Calculated properties

compound, space group, system, method, effective mass of electrons [m0]
Cd2SnGeO6, R3, constrained to the Zn2SnGeO6 lattice, GGA-PBE, 0.22